First-principles data

- TaOTe (Pmn21): PBE energy of formation -1.23 eV/atom
- ordered SnS0.25Te1.75 (No. 6): rev-vdW-DF2 energy of formation -0.09 eV/atom
- hafnium molybdenum carbide (HfMoC) (No. 62): MACE-MPA-0 (machine-learned potential) energy of formation -0.41 eV/atom
- KBaTi2O6 (P4/mmm): SevenNet-0 (machine-learned potential) energy of formation -2.71 eV/atom
- GeSi2C2 (No. 160): PBE (remark: doubtful: it includes the strain energy of another functional's geometry) energy of formation 0.08 eV/atom
- ScPb2TaO6 (Pmm2): r²SCAN (remark: doubtful: it includes the strain energy of another functional's geometry) energy of formation -2.60 eV/atom
- intermetallic CoPt2Ni (No. 156): PBEsol energy of formation 0.02 eV/atom
- platinum sodium antimonide (Pt4Na7Sb) (No. 146): PET-MAD-S 1.6 (machine-learned potential) energy of formation -0.12 eV/atom
- ordered Pt2Ge0.5Si0.5 (No. 187): r²SCAN (remark: doubtful: it includes the strain energy of another functional's geometry) energy of formation -0.31 eV/atom
- barium aluminum hafnium oxide (BaAl2HfO6) (No. 123): MACE-MPA-0 (machine-learned potential) energy of formation -2.97 eV/atom
- hafnium vanadium sulfide (HfVS4) (No. 7): PBEsol (remark: doubtful: it includes the strain energy of another functional's geometry) energy of formation -1.18 eV/atom
- iridium platinum palladium silicide (IrPt2PdSi4) (No. 6): PBE energy of formation -0.67 eV/atom